We ran DFT-r2SCAN on monoclinic Sr-Ir-In compound Sr2Ir2In (C2/c) and found that its optical reflectivity R at 450 nm is 45 %, its optical reflectivity R at 550 nm is 47 %, its optical reflectivity R at 633 nm is 46 % and its optical reflectivity R at 650 nm is 46 %.
We ran r²SCAN+rVV10 on C15H11NS (Cmc21) and found that its ΔE_f is 0.10 eV atom⁻¹.
We ran r²SCAN+rVV10 on monoclinic C6H4Br2S (P21/c) and found that its bulk/shear modulus ratio is 1.69, its compressional wave velocity is 2.85 km/s, its transverse wave speed c_T is 1.64 km/s, its mean sound velocity v_m is 1.82 km/s, its Θ_D is 225 K and its κ_L,min is 0.59 W/(m·K).
We ran r²SCAN+rVV10 on NaW2O2F9 (P2/c) and found that its V_zz(Na) is 0.49 ×10²¹ V/m², its sodium electric field gradient (EFG) asymmetry parameter is 0.51, its magnitude of the Na quadrupole coupling constant is 1.24 MHz, its highest NQR transition frequency for Na is 0.645 MHz, its V_zz(W) is 2.41 ×10²¹ V/m² and its tungsten electric field gradient (EFG) asymmetry parameter is 0.79.
We ran DFT-r2SCAN on cubic yttrium nickel silicide (Y12Ni6Si) (Im-3) and found that its ΔE_f is -0.33 eV atom⁻¹.
When C20H32Cl9In3P4 (P1) is calculated with r²SCAN+rVV10, the effective hole mass along a direction 5 degrees from the crystallographic b axis is 1.9 mₑ, the hole effective mass at 14° from the normal to the ab plane is 8.0 mₑ and the hole mass 13° off the a-axis is 18 mₑ.
We ran DFT-r2SCAN on orthorhombic Pd-Pt-Sn compound PdPt5Sn2 (Pbam) and found that its unscreened plasma frequency is 2.12 eV, its rms Fermi velocity ⟨v_F²⟩^(1/2) is 3.12 ×10⁵ m/s, its product of resistivity and mean free path is 37.5 ×10⁻¹⁶ Ω m², its minimum unscreened plasma frequency is 1.96 eV, its maximum plasma energy ħω_p is 2.39 eV and its ρλ along the most favorable axis is 27.2 ×10⁻¹⁶ Ω m².
When rhombohedral O12P3SnTiZn (R3c) is calculated with r²SCAN+U, the avg. Bader vol. (Zn) is 10.4 Å3, the avg. Bader vol. (Ti) is 8.1 Å3, the avg. Bader vol. (Sn) is 9.5 Å3, the avg. Bader vol. (P) is 2.8 Å3 and the avg. Bader vol. (O) is 15.5 Å3.
We ran DFT-r2SCAN on La2PtZnIn (P21/m) and found that its optical reflectivity R at 450 nm is 47 %, its optical reflectivity R at 550 nm is 55 %, its optical reflectivity R at 633 nm is 54 % and its optical reflectivity R at 650 nm is 54 %.
When Cu2NiF6 (C2/m) is calculated with r²SCAN+U, the atomic volume is 11.2 Å3/atom.
When orthorhombic lanthanum rhodium gallium silicide (La3Rh4Ga2Si2) (Immm) is calculated with DFT-r2SCAN, the avg. Bader vol. (La) is 21.6 Å3, the avg. Bader vol. (Rh) is 21.9 Å3, the avg. Bader vol. (Ga) is 21.1 Å3 and the avg. Bader vol. (Si) is 13.4 Å3.
We ran DFT-r2SCAN on tetragonal sodium americium oxide (NaAmO2) (I41/amd) and found that its total magnetic moment per atom is 1.50 μB per atom.
When cubic potassium zinc cobalt fluoride (K2ZnCoF6) (Fm-3m) is calculated with DFT-HSE06, the computed min. direct gap is 5.17 eV.
We ran DFT-HSE06 on monoclinic I12K4OTi4 (Cm) and found that its computed min. direct gap is 1.82 eV and its computed band gap with SOC is 1.76 eV.
When tetragonal thallium copper selenide (TlCu4Se3) (P4/mmm) is calculated with DFT-r2SCAN, the occupied Se 4p band center relative to the Fermi level is -3.76 eV.
We ran r²SCAN+rVV10 shifted to the HSE06 gap on orthorhombic CsGdS4Si (P212121) and found that its refractive index n_a at 589 nm is 2.24, its refractive index along the b axis at 589 nm is 2.20 and its refractive index n in the crystallographic c direction at λ = 589 nm is 2.17.
We ran DFT-r2SCAN on tetragonal Fe-Pd-Zn compound Fe2Pd9Zn (P4/mmm) and found that its shortest Fe–Pd bond length is 2.68 Å, its first-neighbor distance r(Pd–Pd) is 2.72 Å and its shortest Pd–Zn bond length is 2.73 Å.
When trigonal ordered Ba0.5Ca0.5InSn (P-3m1) is calculated with DFT-r2SCAN, the avg. Bader vol. (Ba) is 30.8 Å3, the avg. Bader vol. (Ca) is 16.3 Å3, the avg. Bader vol. (In) is 33.4 Å3 and the avg. Bader vol. (Sn) is 40.3 Å3.
When monoclinic C8H10O4 (P21/c) is calculated with DFT-HSE06, the computed min. direct gap is 2.87 eV and the computed band gap with SOC is 2.87 eV.
We ran DFT-HSE06 on cubic yttrium copper palladium oxide (YCu3Pd4O12) (Im-3) and found that its computed band-gap energy is 0.00 eV.
When rhombohedral B6Ba7MnO18 (R-3) is calculated with r²SCAN+U shifted to the HSE06 gap, the refractive index for 589 nm light polarised normal to the c axis is 1.89 and the refractive index n in the crystallographic c direction at λ = 589 nm is 1.94.
We ran r²SCAN+rVV10 on monoclinic Na3NpO4(OH)2·6H2O (C2/c) and found that its average Bader charge of Na is 0.89 e, its average Bader charge of Np is 2.95 e, its average Bader charge of O is -1.19 e and its average Bader charge of H is 0.62 e.
When orthorhombic AsCdGeP (I212121) is calculated with DFT-r2SCAN, the m*_h,∥c is 0.19 mₑ, the hole effective mass along the a axis is 0.39 mₑ and the effective mass of holes in the b direction is 0.47 mₑ.
We ran r²SCAN shifted to the HSE06 gap on monoclinic F2LiO8Si2Y3 (C2/c) and found that its long-wavelength limit of the optical refractive index n_∞ is 1.72, its ε_∞ is 2.96, its real part of the complex refractive index at 589 nm is 1.74, its Δn(λ → ∞) is 0.026, its birefringence at 589 nm is 0.028 and its Abbe number is 68.
When Pr2Rh3Ge (R-3m) is calculated with DFT-r2SCAN, the absorption cross section per unit volume of a small sphere in water from 400 to 700 nm is 14 μm²/μm³ and the absorption cross section per unit volume of a small sphere in water from 700 to 1350 nm is 4.1 μm²/μm³.
We ran DFT-r2SCAN on Y5NiRu4 (P4/mmm) and found that its ε″ (interband, 3 eV) is 10 and its ε″ (interband, 5 eV) is 9.7.
We ran r²SCAN+rVV10 shifted to the HSE06 gap on tetragonal mercury beryllium telluride (HgBeTe2) (P-4m2) and found that its computed absorption edge offset above E_g is 0.37 eV, its direct absorption onset at α = 10 μm⁻¹ is 2.41 eV, its direct optical absorption coefficient α at λ = 589 nm is 5.9 per μm and its η_max of an ideal 0.5 μm thick solar cell (direct transitions only) is 21.1 %.
When rhombohedral thallium silver calcium bromide (TlAgCa2Br6) (R3) is calculated with r²SCAN+rVV10, the atomic volume is 31.8 Å3/atom.
We ran r²SCAN+rVV10 on orthorhombic Te (tellurium) (Pnnm) and found that its Te 5s projected DOS at the Fermi level (states/eV per Te atom) is 0.015 and its Te 5p projected DOS at the Fermi level (states/eV per Te atom) is 0.45.
We ran DFT-r2SCAN on MoRu6Al5 (Immm) and found that its DOS at the Fermi level is 0.38 per eV per atom.
When trigonal strontium tin iridium oxide (SrSnIrO6) (P-31c) is calculated with DFT-HSE06, the computed min. direct gap is 2.02 eV.
When tetragonal copper manganese gallium telluride (CuMnGaTe4) (P4122) is calculated with r²SCAN+rVV10, the atomic volume is 25.6 Å3/atom.